First-principles data

| Formula | Symmetry | Theory | Result |
|---|---|---|---|
| C14H16BrNO4 | P21 | r²SCAN+rVV10 | electron effective mass along [010] 5.0 m_0; electron effective mass along the a axis 20 m_0 |
| KTlHfF6 | P-31c | r2SCAN meta-GGA | effective mass of electrons in the (001) plane 1.5 m_0; electron effective mass along c 0.49 m_0 |
| KFeRhSe3 | P-1 | r2SCAN meta-GGA | effective mass mn* for electrons 3° away from [1−1−1] 0.85 m_0; electron effective mass at 24° from the normal to the bc plane 1.8 m_0; effective mass mn* for electrons 9° away from [01−1] 26 m_0 |
| K4Ru2OBr10 | I4/mmm | r²SCAN+rVV10 | effective mass of electrons in the (001) plane 16 m_0; electron effective mass along c 20 m_0 |
| Rb3PaSn2S6 | C2/m | r²SCAN+rVV10 | electron effective mass along the a axis 28 m_0; electron effective mass along [010] 40 m_0 |
| Cu2GeS3 | Cmc21 | r2SCAN meta-GGA | electron effective mass along c 0.13 m_0; electron effective mass along the a axis 0.22 m_0; electron effective mass along [010] 0.25 m_0 |
| KYHg2F8 | Pmmm | r2SCAN meta-GGA | electron effective mass along c 0.53 m_0; electron effective mass along the a axis 0.56 m_0; electron effective mass along [010] 0.62 m_0 |
| Bi2W3O10(TeO3)2 | C2/c | r2SCAN meta-GGA | electron effective mass at 8° from the normal to the bc plane 4.1 m_0; electron effective mass along [010] 5.2 m_0; effective mass mn* for electrons 8° away from the c axis 5.3 m_0 |
| Tl2Ta2(HP5O16)(PO4)2 | P21/m | r2SCAN meta-GGA | electron effective mass along the a axis 0.80 m_0; electron effective mass along [010] 49 m_0 |
| Li2PbGeSe2S2 | C2 | r2SCAN meta-GGA | conduction-band effective mass at 4° from the normal to the (001) plane 0.29 m_0; electron effective mass along [010] 0.58 m_0; effective electron mass at 4° to the a direction 0.96 m_0 |
| Cs2LuScS4 | P-3m1 | r²SCAN+rVV10 | effective mass of electrons in the (001) plane 0.57 m_0; electron effective mass along c 0.91 m_0 |
| SrAgScTe3 | P21/m | r²SCAN+rVV10 | electron effective mass along [010] 0.36 m_0; effective electron mass at 4° to the a direction 0.37 m_0; conduction-band effective mass at 4° from the normal to the (001) plane 3.4 m_0 |
| C11H15NO2 | P21 | r²SCAN+rVV10 | electron effective mass along the a axis 2.4 m_0; electron effective mass along [010] 3.7 m_0 |
| lanthanum orthoarsenate | I41/amd | r2SCAN meta-GGA | effective mass of electrons in the (001) plane 0.68 m_0; electron effective mass along c 0.54 m_0 |
| Bi3AsS6 | Cmc21 | r²SCAN+rVV10 | electron effective mass along c 0.55 m_0; electron effective mass along the a axis 0.67 m_0; electron effective mass along [010] 1.6 m_0 |
| C4H22Cl3NdO10 | P-1 | r²SCAN+rVV10 | electron effective mass at 21° from the normal to the bc plane 0.58 m_0; effective mass mn* for electrons 15° away from [1−11] 0.71 m_0; effective mass mn* for electrons 10° away from [111] 0.77 m_0 |